Calculated properties

With r²SCAN, we obtain for CeCu5Au (Pnma, #62) a largest spin moment within a sphere of 0.87 μB and a best other order less best altermagnet of -61 meV per magnetic atom.
Calculations on Ca3PtZn8 (R-3m, #166) with r²SCAN yield a volume of 18.0 Å³/atom.
With r²SCAN+U, we obtain for Rb2Co2O3 (Pnma) a computed least direct gap of 1.82 eV.
With r²SCAN, we obtain for BaPd4Au8 (I4/mmm, #139) a plasma frequency of 4.36 eV, a rms Fermi velocity of 6.47 ×10⁵ m/s, a resistivity times mean free path of 17.9 ×10⁻¹⁶ Ω m², a lowest plasma frequency of 3.94 eV, a highest plasma frequency of 4.56 eV and a resistivity times mean free path along best axis of 17.0 ×10⁻¹⁶ Ω m².
With r²SCAN+rVV10, we obtain for Li2PbGeTe4 (Cm, #8) a field gradient Vzz (Li) of 0.145 ×10²¹ V/m², a field gradient's asymmetry (Li) of 0.10, a quadrupole coupling size (Li) of 0.141 MHz, a highest NQR line (Li) of 0.070 MHz, a field gradient Vzz (Pb) of 7.83 ×10²¹ V/m² and a field gradient's asymmetry (Pb) of 0.42.
Calculations on CeNiAsO (P4/nmm) with r²SCAN yield a plasma frequency of 2.30 eV, a rms Fermi velocity of 1.93 ×10⁵ m/s, a resistivity times mean free path of 20.0 ×10⁻¹⁶ Ω m², a lowest plasma frequency of 0.92 eV, a highest plasma frequency of 2.74 eV and a resistivity times mean free path along best axis of 14.6 ×10⁻¹⁶ Ω m².
Calculations on La5IrAu2 (Pbam, #55) with r²SCAN yield a states at Fermi level with spin-orbit coupling of 0.99 per eV per atom.
With HSE06, we obtain for Sr2OsN2 (C2/m, #12) a computed band gap of 0.19 eV.
Calculations on orthorhombic ZnGeN2 (Pna21) with r²SCAN yield a field gradient Vzz (Zn) of -1.28 ×10²¹ V/m², a field gradient's asymmetry (Zn) of 0.95, a quadrupole coupling size (Zn) of 3.78 MHz, a highest NQR line (Zn) of 1.01 MHz, a field gradient Vzz (Ge) of -0.90 ×10²¹ V/m² and a field gradient's asymmetry (Ge) of 0.85.
With r²SCAN, we obtain for Sc3Au2Zn2 (Cmmm) (remark: metallic, and in good metals electrons carry most of the heat) a bulk over shear modulus of 2.51, a longitudinal sound speed of 4.21 km/s, a transverse sound speed of 2.15 km/s, a mean sound speed of 2.41 km/s, a Debye temperature of 272 K and a minimum lattice thermal conductivity of 0.68 W/(m K).
Calculations on Rb2TlTcI8 (P2/m, #10) with r²SCAN+rVV10 yield an energy above hull of 107 meV/atom, a cohesive energy of 2.57 eV/atom, a density of 4.87 g/cm³ and a formation energy with spin-orbit coupling of -0.701 eV/atom.
Calculations on Ca5Ge3O (I4/mcm, #140) with r²SCAN yield a log moment slope with log volume of 0.59 and a hydrostatic bulk modulus of 41.3 GPa.
With r²SCAN+rVV10, we obtain for the 119Sn Mössbauer spectrum of SnS2O6F2 (P21/c) an isomer shift against CaSnO3 or SnO2 (Sn) of 4.19 mm/s, a quadrupole splitting (Sn) of 0.91 mm/s, a field gradient Vzz (Sn) of -10.7 ×10²¹ V/m² and a field gradient's asymmetry (Sn) of 0.34.
Calculations on the 193Ir nuclear gamma resonance (NGR) spectrum of MgIn2IrO6 (R3, #146) with r²SCAN yield an isomer shift against Ir metal (Ir) of -1.10 mm/s.
With r²SCAN, we obtain for BaPdInSn2 (I4mm, #107) a states at the Fermi level of 0.32 per eV per atom.
Calculations on Y6SnP2S3 (C2/m, #12) with r²SCAN yield a bulk modulus of 82 GPa.
Calculations on ZrPdZn2 (Cmcm, #63) with r²SCAN yield a colour CIELAB (L*) of 79, a colour CIELAB (a*) of -2, a colour CIELAB (b*) of 3 and a colour CIELAB (C*) of 3.
With r²SCAN, we obtain for MgMnAlS4 (Imma) a log moment slope with log volume of 0.39 and a hydrostatic bulk modulus of 80.5 GPa.
With r²SCAN, we obtain for RaBeH4 (Ama2, #40) a mean electron effective mass of 0.57 m_e.
With r²SCAN+U, we obtain for Mn3Sb(PO4)4 (Cm, #8) a log moment slope with log volume of 0.06 and a hydrostatic bulk modulus of 36.5 GPa.
Calculations on Ca3Ag8Ga3 (Immm, #71) with r²SCAN yield an interband ε2 (3 eV) of 4.0 and an interband ε2 (5 eV) of 3.7.
Calculations on Rb2VOF5 (I4mm) with r²SCAN shifted to the HSE06 gap yield an onset of direct absorption at 1 per μm of 5.57 eV, a computed onset above band gap of 0.63 eV, an onset of direct absorption at 10 per μm of 5.96 eV, a direct absorption at 589 nm of 0.00 per μm and an efficiency of an ideal solar cell 0.5 μm thick by direct absorption of 0.0 %.
Calculations on LiAcO(TeO3) (P21/m, #11) with r²SCAN shifted to the HSE06 gap yield a refractive index at 589 nm (at 12° from a) of 1.94, a refractive index at 589 nm (along b) of 2.05 and a refractive index at 589 nm (at 34° from c) of 2.12.
Calculations on WO(PO4) (P212121, #19) with r²SCAN+U yield a mean electron effective mass of 1.30 m_e.